DFT results

Calculations on a CuInP2S6-type monolayer of CuBiP2S6 at the transition state of uniform reversal with its dipole opposite to the polar form's (dipole aligned upward, vertical external field D/ε0, field positive when up, atoms frozen) with r2SCAN+rVV10 (remark: not checked against measurements) yield an energy relative to its polar form at -2 V/nm of 173.50 meV per 10-atom cell, an energy relative to its polar form at -1 V/nm of 180.00 meV per 10-atom cell, an energy relative to its polar form at -0.4 V/nm of 183.97 meV per 10-atom cell, an energy relative to its polar form at 0 V/nm of 186.65 meV per 10-atom cell, an energy relative to its polar form at 0.4 V/nm of 189.35 meV per 10-atom cell and an energy relative to its polar form at 1 V/nm of 193.45 meV per 10-atom cell.